DFT results

Calculations on the neutral point defect Li(i) in diamond cubic Sn (32-atom cell) with PBEsol yield a density of electronic states g(E) within roughly 0.4 eV on either side of the Fermi level of 0.140 states/eV per atom.